Relaxed structures from a DFT study of interstitial Ni at the P core of the 90° Shockley partial in GaP (F-43m)

They can include metastable forms and reference structures, such as a clean host or a free molecule. Learned potentials proposed many of the starting structures, and made any amorphous part.

The defect in the dipole's cell (Ga288NiP288, charge -3, net moment 1 μB), relaxed in r2SCAN:
577
Lattice="18.8726 -18.9398 0.0166 21.1277 18.9398 -0.0294 0 0 15.4207" pbc="T T T"
P 19.664 -16.176 0.032
Ga 21.863 -15.379 0.028
P 15.096 -12.99 0.014
P 21.759 -13.017 0.017
Ga 17.323 -12.207 0.018
Ga 23.953 -12.193 0.006
P 10.553 -9.862 0.021
P 17.28 -9.845 0.014
P 23.916 -9.849 0.004
Ga 19.508 -9.065 0.011
P 19.528 -6.705 0.01
Ga 28.345 -5.988 0.005
Ga 8.257 -5.882 0.021
Ga 15.087 -5.897 0.005
Ga 21.755 -5.916 0.004
P 21.853 -3.559 0.005
P 34.777 -3.574 0.023
P 8.168 -3.52 0.021
P 15.209 -3.536 0.001
Ga 3.653 -2.766 0.029
Ga 17.478 -2.751 0.004
P 17.814 -0.401 0.004
P 36.697 -0.401 0.011
P 27.115 2.668 -0.002
P 20.349 2.762 -0.002
P 13.823 2.891 -0.005
Ga 22.608 3.543 -0.01
Ga 16.015 3.621 0.001
P 29.455 5.774 0.027
P 22.698 5.911 -0.002
P 16.079 5.965 0
Ga 18.286 6.737 -0.001
Ga 24.949 6.674 -0.002
P 24.963 9.049 -0.001
P 18.29 9.093 0.002
Ga 13.872 9.843 0.006
Ga 27.202 9.834 0
Ga 20.506 9.87 -0.001
P 13.829 12.186 0.024
P 20.455 12.231 -0.001
P 27.164 12.212 -0.005
Ga 16.012 13.01 0.003
Ga 22.674 13.011 -0.002
P 22.563 15.372 -0.002
Ga 18.085 16.172 0
Ga 30.559 -2.948 0.084
P 3.325 -0.407 0.094
Ga 1.088 0.398 0.057
Ga 7.597 0.389 0.058
Ga 29.485 3.329 0.071
Ga 13.386 0.595 0.236
P 31.026 -0.67 0.423
Ga 11.165 0.589 1.299
P 32.971 -0.463 1.555
P 11.761 -3.428 1.795
P 27.502 -0.509 1.829
P 10.563 2.834 1.83
Ga 33.042 3.587 1.839
P 16.34 -16.164 1.938
P 18.436 -13.01 1.947
P 25.051 -12.986 1.919
Ga 13.949 -12.229 1.948
Ga 20.652 -12.226 1.943
P 20.608 -9.867 1.937
P 27.218 -9.867 1.914
P 13.914 -9.849 1.94
Ga 16.157 -9.059 1.944
Ga 22.822 -9.074 1.934
Ga 29.44 -9.14 1.922
P 29.416 -6.818 1.921
P 16.183 -6.689 1.947
P 22.833 -6.723 1.931
P 9.443 -6.636 1.943
Ga 25.05 -5.951 1.922
Ga 18.429 -5.91 1.94
Ga 11.699 -5.815 1.879
P 25.111 -3.602 1.915
P 18.54 -3.547 1.946
Ga 27.328 -2.858 1.912
Ga 20.788 -2.75 1.932
Ga 33.632 -2.767 1.932
Ga 14.111 -2.693 1.909
P 21.066 -0.395 1.94
Ga 23.316 0.401 1.908
Ga 37.754 0.415 1.922
P 23.699 2.75 1.926
P 4.089 2.758 1.935
P 17.052 2.769 1.929
Ga 26.003 3.49 1.921
Ga 6.255 3.609 1.898
Ga 19.274 3.561 1.932
Ga 12.727 3.676 1.9
P 19.369 5.927 1.929
P 26.066 5.875 1.93
P 32.812 5.911 1.921
P 12.773 6.001 1.921
Ga 28.33 6.632 1.942
Ga 8.377 6.74 1.876
Ga 14.985 6.736 1.927
Ga 21.598 6.707 1.929
P 28.34 9.037 1.93
P 14.98 9.079 1.933
P 21.616 9.075 1.928
Ga 17.179 9.875 1.93
Ga 23.848 9.854 1.929
P 17.125 12.231 1.93
P 23.81 12.225 1.927
Ga 19.329 13.015 1.926
Ga 26.04 13.026 1.928
P 19.212 15.374 1.923
Ga 21.411 16.166 1.92
P 21.111 18.531 1.93
Ga 18.555 -15.369 1.956
Ga 9.434 -9.035 1.952
Ga 31.606 -6.033 1.997
P 4.824 -3.544 1.96
Ga 7.053 -2.69 1.989
P 14.629 -0.379 1.981
Ga 4.466 0.402 2.001
Ga 16.826 0.404 1.957
P 31.523 -3.706 2.067
P 6.748 -0.333 2.113
P 30.594 2.446 2.062
Ga 29.691 0.231 2.15
Ni 32.709 1.425 2.613
P 11.315 -0.348 3.526
Ga 26.113 -9.118 3.847
P 26.096 -6.786 3.85
P 12.803 -6.63 3.84
Ga 28.319 -6.101 3.847
P 28.286 -3.795 3.828
Ga 24.086 -2.777 3.844
Ga 10.748 -2.641 3.775
P 24.336 -0.42 3.847
P 36.646 -0.396 3.823
Ga 26.564 0.326 3.772
P 13.753 2.771 3.817
P 7.294 2.884 3.846
Ga 36.329 3.538 3.835
Ga 9.49 3.657 3.776
P 9.477 5.993 3.797
Ga 11.682 6.747 3.847
P 11.668 9.075 3.847
P 22.545 15.365 3.847
Ga 18.086 16.176 3.845
P 19.666 -16.177 3.879
Ga 21.868 -15.381 3.878
P 15.077 -13.027 3.876
P 21.754 -13.025 3.869
Ga 17.308 -12.229 3.873
Ga 23.956 -12.233 3.86
P 10.555 -9.864 3.876
P 17.275 -9.862 3.868
P 23.905 -9.885 3.858
Ga 19.504 -9.076 3.864
Ga 12.788 -9.024 3.862
P 19.53 -6.714 3.862
Ga 15.068 -5.869 3.873
Ga 21.756 -5.919 3.857
Ga 8.33 -5.778 3.877
P 21.858 -3.562 3.854
P 15.159 -3.499 3.882
P 34.77 -3.54 3.861
P 8.352 -3.364 3.883
Ga 3.628 -2.774 3.876
Ga 17.45 -2.734 3.874
P 3.305 -0.412 3.877
P 17.793 -0.385 3.93
Ga 1.076 0.399 3.864
Ga 13.525 0.393 3.891
Ga 20.043 0.408 3.895
Ga 34.41 0.422 3.946
P 27.097 2.668 3.866
P 20.355 2.765 3.863
P 34.056 2.793 3.904
Ga 29.456 3.383 3.915
Ga 22.613 3.548 3.862
Ga 15.963 3.555 3.851
P 29.443 5.803 3.883
P 16.052 5.917 3.853
P 22.708 5.919 3.858
Ga 18.264 6.711 3.856
Ga 24.961 6.687 3.86
Ga 31.667 6.675 3.878
P 18.278 9.074 3.855
P 24.983 9.069 3.856
Ga 13.881 9.831 3.868
Ga 20.495 9.859 3.855
Ga 27.227 9.871 3.857
P 13.844 12.165 3.893
P 20.446 12.222 3.853
P 27.219 12.269 3.851
Ga 16.01 13.029 3.85
Ga 22.663 13.004 3.851
Ga 30.405 -2.926 4.004
Ga 7.738 0.578 4.111
P 29.824 -0.632 4.419
Ga 9.954 0.579 5.174
P 27.804 -0.646 5.498
P 10.534 2.824 5.687
Ga 8.379 6.73 5.739
P 16.336 -16.166 5.802
Ga 18.552 -15.377 5.805
P 18.434 -13.015 5.801
P 25.047 -12.988 5.8
Ga 13.953 -12.206 5.802
Ga 20.65 -12.23 5.797
P 20.605 -9.87 5.793
P 27.219 -9.872 5.774
P 13.927 -9.832 5.785
Ga 16.167 -9.053 5.794
Ga 22.818 -9.08 5.784
Ga 29.436 -9.123 5.791
Ga 9.436 -9.034 5.805
P 29.412 -6.8 5.794
P 16.197 -6.689 5.787
P 22.827 -6.728 5.785
P 9.442 -6.636 5.803
Ga 25.046 -5.966 5.78
Ga 31.605 -6.008 5.831
Ga 18.441 -5.909 5.79
Ga 11.696 -5.815 5.786
P 4.798 -3.567 5.794
P 18.56 -3.55 5.787
P 25.096 -3.619 5.775
P 11.747 -3.424 5.785
Ga 27.318 -2.948 5.752
Ga 20.809 -2.753 5.789
Ga 33.678 -2.797 5.816
Ga 7.013 -2.704 5.791
Ga 14.068 -2.671 5.831
P 21.129 -0.401 5.802
P 33.384 -0.442 5.826
Ga 4.301 0.392 5.832
Ga 16.666 0.413 5.849
Ga 23.373 0.394 5.807
Ga 37.755 0.411 5.769
P 23.711 2.749 5.793
P 30.71 2.691 5.848
P 4.077 2.761 5.794
P 17.028 2.766 5.788
Ga 26.011 3.49 5.799
Ga 6.254 3.607 5.794
Ga 12.735 3.585 5.753
Ga 19.261 3.553 5.786
Ga 32.906 3.583 5.829
P 12.761 5.939 5.764
P 19.362 5.921 5.783
P 26.07 5.875 5.792
P 32.845 5.945 5.802
Ga 28.331 6.641 5.811
Ga 14.97 6.71 5.782
Ga 21.593 6.703 5.784
P 28.341 9.044 5.789
P 14.977 9.057 5.791
P 21.612 9.07 5.782
Ga 23.844 9.847 5.782
Ga 17.174 9.872 5.778
P 17.124 12.233 5.776
P 23.8 12.215 5.777
Ga 19.328 13.02 5.778
Ga 26.028 13.011 5.773
P 19.213 15.382 5.773
Ga 21.415 16.174 5.773
P 21.139 18.541 5.768
P 31.544 -3.677 5.882
P 6.486 -0.388 5.864
P 14.371 -0.319 5.952
Ga 31.156 0.355 6.061
P 9.795 -0.373 7.38
Ga 10.392 -2.667 7.625
Ga 9.504 3.631 7.629
P 19.659 -16.178 7.736
Ga 21.859 -15.382 7.734
P 15.095 -12.991 7.729
P 21.755 -13.022 7.726
Ga 17.321 -12.21 7.73
Ga 23.948 -12.2 7.716
P 23.907 -9.859 7.714
P 10.559 -9.84 7.739
P 17.282 -9.844 7.725
Ga 19.51 -9.064 7.722
Ga 26.121 -9.096 7.701
Ga 12.801 -9.039 7.717
P 26.112 -6.762 7.709
P 12.835 -6.662 7.694
P 19.535 -6.702 7.721
Ga 28.326 -6.024 7.719
Ga 8.257 -5.881 7.732
Ga 15.093 -5.89 7.717
Ga 21.765 -5.912 7.717
P 28.335 -3.713 7.709
P 21.877 -3.552 7.715
P 34.797 -3.584 7.732
P 8.167 -3.519 7.732
P 15.215 -3.531 7.712
Ga 3.652 -2.765 7.734
Ga 24.115 -2.758 7.713
Ga 17.486 -2.746 7.719
P 17.825 -0.398 7.721
P 24.543 -0.424 7.656
P 36.718 -0.394 7.703
Ga 26.928 0.282 7.671
Ga 1.078 0.397 7.749
Ga 20.065 0.405 7.717
Ga 34.478 0.409 7.713
P 27.182 2.664 7.697
P 7.345 2.773 7.701
P 20.351 2.763 7.715
P 34.112 2.773 7.716
P 13.821 2.893 7.707
Ga 22.611 3.544 7.718
Ga 16.013 3.621 7.715
Ga 36.328 3.581 7.703
P 29.467 5.817 7.738
P 22.699 5.912 7.714
P 9.471 5.97 7.663
P 16.078 5.964 7.713
Ga 11.68 6.724 7.689
Ga 18.284 6.741 7.709
Ga 24.952 6.672 7.72
Ga 31.685 6.707 7.729
P 24.964 9.049 7.713
P 11.666 9.059 7.699
P 18.29 9.096 7.707
Ga 13.874 9.833 7.716
Ga 27.202 9.837 7.718
Ga 20.505 9.874 7.708
P 13.837 12.171 7.733
P 20.455 12.234 7.705
P 27.164 12.215 7.707
Ga 16.018 13.002 7.712
Ga 22.674 13.014 7.705
P 22.561 15.376 7.7
Ga 18.096 16.178 7.704
Ga 30.484 -2.816 7.799
P 3.319 -0.407 7.793
Ga 7.595 0.389 7.768
Ga 29.512 3.394 7.776
P 30.136 -0.523 7.936
Ga 13.381 0.597 7.949
Ga 11.162 0.59 9.011
P 11.761 -3.424 9.505
P 10.561 2.835 9.542
P 25.052 -12.983 9.629
P 20.61 -9.866 9.648
P 27.221 -9.858 9.626
Ga 22.823 -9.075 9.646
Ga 29.44 -9.113 9.641
P 29.417 -6.787 9.647
P 22.835 -6.725 9.644
Ga 25.051 -5.952 9.639
Ga 11.7 -5.811 9.59
P 25.121 -3.611 9.639
Ga 27.335 -2.853 9.64
Ga 14.112 -2.69 9.619
Ga 20.813 -2.743 9.644
P 27.788 -0.578 9.643
P 21.147 -0.393 9.635
P 33.483 -0.421 9.638
Ga 23.442 0.376 9.603
Ga 37.78 0.417 9.632
P 23.733 2.739 9.63
P 4.089 2.76 9.642
P 17.051 2.771 9.64
Ga 26.044 3.46 9.641
Ga 32.939 3.545 9.648
Ga 6.256 3.611 9.607
Ga 19.272 3.565 9.643
Ga 12.724 3.678 9.612
P 19.367 5.931 9.638
P 26.081 5.856 9.636
P 32.859 5.923 9.64
P 12.771 6.003 9.634
Ga 8.378 6.747 9.588
Ga 14.984 6.735 9.639
Ga 21.596 6.711 9.64
P 28.344 9.039 9.646
P 14.981 9.076 9.644
P 21.615 9.079 9.638
Ga 17.182 9.87 9.638
Ga 23.847 9.858 9.639
P 17.134 12.222 9.637
P 23.807 12.229 9.637
Ga 19.332 13.017 9.634
Ga 26.038 13.028 9.64
P 19.221 15.375 9.628
Ga 21.417 16.168 9.627
P 21.131 18.533 9.631
P 16.343 -16.158 9.656
Ga 18.553 -15.369 9.662
P 18.441 -13.008 9.656
Ga 13.957 -12.202 9.66
Ga 20.655 -12.225 9.653
P 13.93 -9.826 9.651
Ga 9.436 -9.025 9.669
Ga 16.168 -9.044 9.655
P 16.195 -6.676 9.657
P 9.442 -6.628 9.656
Ga 31.608 -5.985 9.673
Ga 18.441 -5.9 9.651
P 31.554 -3.657 9.702
P 4.82 -3.542 9.67
P 18.56 -3.538 9.655
Ga 33.694 -2.781 9.66
Ga 7.05 -2.689 9.699
P 14.628 -0.377 9.69
Ga 4.458 0.403 9.707
Ga 16.823 0.406 9.666
P 30.74 2.652 9.695
Ga 28.339 6.632 9.665
P 6.742 -0.332 9.821
Ga 31.227 0.282 9.783
P 11.312 -0.348 11.236
Ga 10.746 -2.64 11.485
Ga 34.524 0.417 11.526
P 13.751 2.771 11.527
Ga 9.488 3.66 11.488
P 9.476 5.997 11.508
P 19.673 -16.175 11.585
Ga 21.873 -15.378 11.587
P 15.102 -12.995 11.584
P 21.759 -13.02 11.58
Ga 17.326 -12.211 11.584
Ga 23.961 -12.224 11.571
P 10.56 -9.858 11.588
P 23.914 -9.874 11.57
P 17.287 -9.848 11.578
Ga 19.513 -9.066 11.576
Ga 26.122 -9.096 11.559
Ga 12.791 -9.017 11.57
P 26.114 -6.763 11.567
P 19.539 -6.706 11.574
P 12.805 -6.624 11.55
Ga 28.326 -6.019 11.575
Ga 15.071 -5.864 11.582
Ga 21.765 -5.911 11.571
Ga 8.328 -5.775 11.59
P 28.327 -3.714 11.576
P 21.877 -3.555 11.568
P 34.814 -3.584 11.575
P 15.164 -3.495 11.589
P 8.349 -3.361 11.594
Ga 3.626 -2.773 11.588
Ga 24.111 -2.762 11.569
Ga 30.478 -2.837 11.622
Ga 17.456 -2.732 11.577
P 3.306 -0.411 11.59
P 17.807 -0.384 11.626
P 24.444 -0.421 11.554
P 36.754 -0.391 11.571
Ga 26.756 0.261 11.582
Ga 1.076 0.4 11.58
Ga 13.523 0.393 11.6
Ga 20.065 0.405 11.574
P 27.149 2.646 11.572
P 20.364 2.764 11.564
P 34.126 2.771 11.558
P 7.292 2.886 11.556
Ga 29.496 3.341 11.612
Ga 22.626 3.54 11.558
Ga 15.96 3.557 11.561
Ga 36.339 3.581 11.557
P 29.468 5.783 11.589
P 16.051 5.919 11.565
P 22.711 5.914 11.561
Ga 18.263 6.712 11.566
Ga 24.965 6.681 11.559
Ga 31.686 6.681 11.564
Ga 11.681 6.754 11.559
P 11.668 9.084 11.56
P 18.278 9.074 11.567
P 24.984 9.067 11.561
Ga 13.878 9.846 11.569
Ga 20.493 9.861 11.565
Ga 27.227 9.869 11.57
P 13.845 12.18 11.575
P 20.445 12.224 11.564
P 27.218 12.269 11.563
Ga 16.027 13.006 11.565
Ga 22.662 13.006 11.563
P 22.543 15.368 11.56
Ga 18.112 16.18 11.559
P 30.176 -0.54 11.677
Ga 7.734 0.579 11.821
Ga 9.951 0.579 12.883
P 33.481 -0.425 13.41
P 10.533 2.824 13.397
P 16.366 -16.163 13.503
Ga 18.571 -15.371 13.513
P 18.444 -13.008 13.513
P 25.049 -12.984 13.511
Ga 13.951 -12.21 13.504
Ga 20.658 -12.223 13.509
P 20.612 -9.864 13.505
P 27.223 -9.863 13.485
P 13.925 -9.835 13.494
Ga 16.165 -9.054 13.502
Ga 22.824 -9.07 13.495
Ga 29.437 -9.105 13.502
Ga 9.434 -9.035 13.511
P 29.42 -6.78 13.504
P 16.195 -6.69 13.496
P 22.837 -6.719 13.498
P 9.441 -6.637 13.514
Ga 31.617 -5.998 13.518
Ga 18.438 -5.91 13.498
Ga 25.055 -5.94 13.492
Ga 11.696 -5.816 13.496
P 31.572 -3.673 13.528
P 4.797 -3.566 13.506
P 18.556 -3.551 13.494
P 25.13 -3.6 13.497
P 11.748 -3.424 13.495
Ga 20.804 -2.754 13.49
Ga 27.33 -2.78 13.479
Ga 33.708 -2.784 13.491
Ga 7.012 -2.703 13.503
Ga 14.069 -2.671 13.538
P 27.826 -0.521 13.489
P 21.115 -0.402 13.491
Ga 4.298 0.393 13.547
Ga 16.671 0.412 13.547
Ga 23.356 0.392 13.458
Ga 37.79 0.41 13.509
P 23.719 2.747 13.488
P 4.077 2.763 13.506
P 17.03 2.766 13.494
Ga 26.027 3.494 13.48
Ga 32.932 3.532 13.476
Ga 6.254 3.61 13.506
Ga 12.735 3.584 13.462
Ga 19.264 3.551 13.487
P 12.761 5.938 13.472
P 19.363 5.92 13.491
P 26.07 5.877 13.491
P 32.85 5.909 13.487
Ga 28.338 6.62 13.506
Ga 8.38 6.737 13.45
Ga 14.968 6.718 13.491
Ga 21.595 6.7 13.487
P 28.344 9.031 13.498
P 14.972 9.068 13.497
P 21.612 9.068 13.49
Ga 23.843 9.845 13.488
Ga 17.175 9.867 13.495
P 17.127 12.223 13.498
P 23.799 12.214 13.487
Ga 19.329 13.018 13.494
Ga 26.027 13.012 13.484
P 19.218 15.378 13.495
Ga 21.418 16.172 13.495
P 21.164 18.541 13.504
P 6.485 -0.387 13.577
Ga 31.199 0.274 13.588
P 30.721 2.63 13.568
P 14.375 -0.32 13.657
P 9.797 -0.373 15.09
Ga 10.393 -2.668 15.334
Ga 26.621 0.312 15.264
Ga 34.454 0.379 15.344
Ga 9.505 3.63 15.339
Ga 12.795 -9.052 15.423
Ga 26.131 -9.081 15.411
P 12.829 -6.672 15.404
P 26.131 -6.741 15.418
P 28.358 -3.656 15.409
Ga 24.082 -2.764 15.406
P 24.353 -0.414 15.401
Ga 20.049 0.406 15.408
P 7.345 2.773 15.412
P 34.169 2.764 15.355
Ga 36.37 3.59 15.386
P 9.472 5.969 15.371
Ga 11.682 6.721 15.396
Ga 31.665 6.679 15.398
P 11.67 9.054 15.401
